Compound, System, Theory, Remark, Energy of segregation from the centre of the film (negative if favourable) [eV per Mg]
free-standing (01-12)-cut membrane of corundum-structured Al2O3 (R-3c) comprising 8 cationic layers, "4.8 × 4.8 × 13.0 Å indexing cell, p(2×2), bare, 2 Mg_Al with 1 V_O per 97 Å² cell, surface-cation-layer dopants", LDA on r²SCAN+rVV10 geometries, the same calculation in r2SCAN+rVV10 missed its lab check, -1.240